formula & space group & case & method & result & experimental value \\
\hline
Cu2MnTiO6 & P2/m & - & r2SCAN+U & mass density 5.30 g/cm³; energy above the convex hull of competing phases 46 meV per atom & - \\
layered LiCrO2 & R-3m & - & r2SCAN+U+rVV10 & mass density 4.37 g/cm³; energy above the convex hull of competing phases -141 meV per atom & - \\
Ga2ZrO3 & P-3 & - & r²SCAN & mass density 4.62 g/cm³; energy above the convex hull of competing phases 388 meV per atom; cohesive energy (E_coh) 5.39 eV/atom & - \\
LuSbO4 & P2/c & - & r²SCAN & mass density 8.03 g/cm³; energy above the convex hull of competing phases 18 meV per atom; cohesive energy (E_coh) 5.62 eV/atom & - \\
Ba3LaCuAs4 & Pmmn & spin-paired calculation & r²SCAN & mass density 5.37 g/cm³; cohesive energy (E_coh) 4.02 eV/atom & - \\
ScGe3N5 & P63/mmc & - & r²SCAN & mass density 5.98 g/cm³; energy above the convex hull of competing phases 312 meV per atom; cohesive energy (E_coh) 4.70 eV/atom & - \\
BiAl3Te6 & P1 & - & r2SCAN+rVV10 & mass density 5.35 g/cm³; energy above the convex hull of competing phases 22 meV per atom & - \\
Tl2TeO6 & P212121 & - & r2SCAN+rVV10 & mass density 8.73 g/cm³; energy above the convex hull of competing phases 9 meV per atom; cohesive energy (E_coh) 3.71 eV/atom & - \\
CuSe & R-3m & - & r2SCAN+rVV10 & mass density 5.93 g/cm³; energy above the convex hull of competing phases 72 meV per atom; cohesive energy (E_coh) 3.53 eV/atom; total DOS at the Fermi energy 0.60 per eV per atom & CuSe (P63/mmc): cohesive energy = 603 kJ/mol (heats of formation); CuSe (klockmannite, P63/mmc): density = 6.121 g/cm³ \\
Co3Pt & P-6m2 & - & r²SCAN & mass density 12.65 g/cm³; energy above the convex hull of competing phases 130 meV per atom; cohesive energy (E_coh) 4.95 eV/atom; total DOS at the Fermi energy 0.78 per eV per atom & - \\
Sn & P4_2/ncm & spin-paired calculation & r2SCAN+rVV10 & mass density 5.52 g/cm³; cohesive energy (E_coh) 3.42 eV/atom & Sn (I41/amd): cohesive energy = 3.13 eV per atom (0 K); Sn (β, I41/amd): density = 7298.4 kg/m³ (288 K) \\
InRhVO6 & Pc & - & r²SCAN & mass density 6.25 g/cm³; energy above the convex hull of competing phases 74 meV per atom; cohesive energy (E_coh) 5.05 eV/atom; total DOS at the Fermi energy 0.11 per eV per atom & - \\
(O2)6Al12(F2)F46 & P-1 & - & r2SCAN+rVV10 & mass density 2.82 g/cm³; energy above the convex hull of competing phases 12 meV per atom; cohesive energy (E_coh) 4.32 eV/atom & - \\
Fr5InTe4 & P-42m & - & r2SCAN+rVV10 & mass density 5.04 g/cm³; energy above the convex hull of competing phases 71 meV per atom & - \\
PbNi2SnO6 & R3 & - & r2SCAN+U & mass density 7.81 g/cm³; energy above the convex hull of competing phases 17 meV per atom & - \\
LiMgIrH6 & F-43m & - & r²SCAN & mass density 5.30 g/cm³; energy above the convex hull of competing phases -31 meV per atom; cohesive energy (E_coh) 3.20 eV/atom & - \\